Simulation summary

Task: estimate the TASK on r2SCAN+rVV10 geometries result for a shorted capacitor of polar (Pca21) ZrO2 (001) between Mo(110) electrodes (8 cation planes thick, bcc Mo strained to fit the film, abrupt single-domain model, polarization counted from cubic fluorite, with 1/2 N added for each outermost cation at its top interface) (remark: not checked against measurements).
Answer: ΔΦBn (mean of top and bottom interfaces, up minus down polarization) -0.44 eV

Q: What does RPBE on r2SCAN+rVV10 geometries give for a shorted capacitor of polar (Pca21) ZrO2 (001) between Ti-ended TiN(111) electrodes (8 cation planes thick, rock-salt TiN strained to fit the film, abrupt single-domain model, polarization counted from cubic fluorite, with 1/2 O removed for each outermost cation at its top interface) (remark: not checked against measurements; a band edge is near the Fermi level in r2SCAN+rVV10, so carriers may spill into the film; electrons in the film probably pin an interface's barrier)?
A: The ΔΦBn (mean of top and bottom interfaces, up minus down polarization) is -0.16 eV.